NaS2Y (No. 166), (11-20) slab, 7.9 Å thick film by GGA-PBE => IP 5.00 eV
diamond-cubic Sn, (110) slab, d_slab = 4.7 Å, hydrogen termination by DFT-LDA => IP 5.01 eV